DFT results

We ran LDA on TaNbCN (Pmn21) and found that its volume is 11 Å³ per atom.
We ran PET-OMAD-S (machine-learned potential) on ordered Cd0.75Hg0.25S0.25Te0.75 (Pm) and found that its lowest optical phonon at the zone centre (negative if imaginary) is 21.68 cm⁻¹.